Computed values

Formula & Space group & Theory & Remark & Magnetization M [μB/atom] \\
\hline
RbMgBO3 & P213 & r²SCAN & - & 0.00 \\
Hf2Ag & I4/mmm & r²SCAN+rVV10 & - & 0.00 \\
MgAl2Se4 & I-4 & r²SCAN+rVV10 & - & 0.00 \\
B2 cesium bromide & - & vdW-DF3-opt2 & - & 0.00 \\
tricobalt tellurate (Co3TeO6) & R3 & r²SCAN+U & the magnetic order is undecided & 0.00 \\
Ir3Ga & I4/mmm & r²SCAN & - & 0.00 \\
ZrAs & Fm-3m & GGA-PBE & - & 0.00 \\
VRe2Si2 & P4/mbm & r²SCAN & - & 0.00 \\
LaRhGe & Pmmn & r²SCAN+rVV10 & - & 0.00 \\
Th3Sn & Pm-3n & GGA-PBE & - & 0.00 \\
rock-salt manganese monoxide & - & r²SCANh & - & 0.00 \\
Ni3OsIr2Pt2 & P4mm & r²SCAN & the magnetic order is undecided & 0.36 \\
Na3WO4Br & P4/nmm & r²SCAN & - & 0.00 \\
Pd2SBr2 & I41/amd & GGA-PBEsol & - & 0.00 \\
TaZnB4 & P6/mmm & GGA-PBE & - & 0.00 \\
KY2CuTe4 & R3m & r²SCAN+rVV10 & - & 0.00 \\
MgNiCu & Imma & r²SCAN & - & 0.00 \\
Th3Ge2 & P4/mbm & r²SCAN & - & 0.00 \\
Pr2Co2Si2Cl & P-4m2 & r²SCAN & 4f moments left out & 0.00 \\
CrTiO5 & Cc & r²SCAN+rVV10 & - & 0.00 \\
wurtzite BeSe & P63mc & r²SCAN & - & 0.00 \\
Y3Ni2Rh2I & P-6m2 & r²SCAN+rVV10 & the magnetic order is undecided & 0.00 \\
Ca3Ga3TaSi2O14 & P321 & r²SCAN & - & 0.00 \\
AcPdN & P42/mmc & r²SCAN & - & 0.00 \\
KLu2AgS4 & R3m & r²SCAN & - & 0.00 \\
Zr2Ga & I4/mcm & r²SCAN & - & 0.00 \\
HfAu & P4/nmm & GGA-PBE & - & 0.00 \\
CaTiCl6 & P312 & rev-vdW-DF2 & - & 0.00 \\
Ba2Pt & R-3m & GGA-PBE & - & 0.00 \\
PtAu & R-3m & r²SCAN+rVV10 & - & 0.00 \\
Er2Ru2Pb & Cmmm & r²SCAN & 4f moments left out; the magnetic order is undecided & 0.00 \\
full-Heusler Co2VSi & - & r²SCAN & - & 0.75 \\